Lu₂C [P3̄m1], at the lattice parameters of Sc₂C by rMS-RPBEl → density of states N(E) averaged over approximately EF ± 0.2 eV 0.668 states/eV per atom, avg. Fermi velocity vF 2.308 10⁵ m/s
Sr₂N [R3̄m], at the lattice parameters of Ca₂N by rVV10 → density of states N(E) averaged over approximately EF ± 0.2 eV 0.393 states/eV per atom, avg. Fermi velocity vF 3.919 10⁵ m/s
MnRu [Imma] by PBEsol+SOC → density of states N(E) averaged over approximately EF ± 0.2 eV 1.042 states/eV per atom, maximum local spin moment 3.117 μ_B, maximum magnitude of the site-projected orbital moment 0.033 μ_B
WC-type RuB, under uniaxial strain of -0.8% in the [112̄0] direction by optB88-vdW → density of states N(E) averaged over approximately EF ± 0.2 eV 0.286 states/eV per atom, avg. Fermi velocity vF 6.452 10⁵ m/s, ΔE vs. the undeformed cell 0.824 meV/atom, uniaxial normal stress (compression negative) -3.378 GPa
IrCu₃ [C2/m] by rMS-RPBEl → density of states N(E) averaged over approximately EF ± 0.2 eV 0.666 states/eV per atom, avg. Fermi velocity vF 3.960 10⁵ m/s
Al₃Cu₄ [I4/mmm], at the lattice parameters of Ti₃Cu₄ by PBEsol+SOC → density of states N(E) averaged over approximately EF ± 0.2 eV 0.198 states/eV per atom
blue gold (AuIn₂), (110) in-plane biaxial strain of -1.5% by WC → density of states N(E) averaged over approximately EF ± 0.2 eV 0.342 states/eV per atom, avg. Fermi velocity vF 11.54 10⁵ m/s
V₂S₃ [R3̄c] by SCAN (remark: doubtful: the average over energy may be far from the value at the Fermi level itself, and can even change the other way) → density of states N(E) averaged over approximately EF ± 0.2 eV 0.592 states/eV per atom
Au₅In₂Sb₂ [P3̄m1] by WC (remark: doubtful) → density of states N(E) averaged over approximately EF ± 0.2 eV 0.392 states/eV per atom
Mo₂Cr₂C₃ [C2/m], under uniaxial strain of +1.5% in the [010] direction by OFR2 → density of states N(E) averaged over approximately EF ± 0.2 eV 0.714 states/eV per atom
Hf3SiC [Cmcm], -1.6% biaxial strain in the (001) plane by mTASK → density of states N(E) averaged over approximately EF ± 0.2 eV 0.435 states/eV per atom
NbS2 [R-3m], +4.5% uniaxial strain along [1-100], other dimensions held by r2SCAN+D3(BJ) → density of states N(E) averaged over approximately EF ± 0.2 eV 0.654 states/eV per atom, avg. Fermi velocity vF 4.190 10⁵ m/s, ΔE vs. the undeformed cell 18.39 meV/atom, uniaxial normal stress (compression negative) 6.379 GPa
CuAu₅In₂ [Pmm2], (010) in-plane biaxial strain of -2% by DFT (PBEsol) (remark: doubtful: the k-mesh, or the interpolation on it, may be too coarse) → density of states N(E) averaged over approximately EF ± 0.2 eV 0.328 states/eV per atom
Ca₂IrInO₆ [C2/m], at the lattice parameters of Sr₂IrInO₆ by DFT (PBEsol) → density of states N(E) averaged over approximately EF ± 0.2 eV 0.492 states/eV per atom, maximum local spin moment 1.069 μ_B
Au₂InBi [P4/mmm] by PBEsol+D3 → density of states N(E) averaged over approximately EF ± 0.2 eV 0.437 states/eV per atom, avg. Fermi velocity vF 9.893 10⁵ m/s
Zr2WRu3Si3 [Amm2] by DFT-LDA → density of states N(E) averaged over approximately EF ± 0.2 eV 0.570 states/eV per atom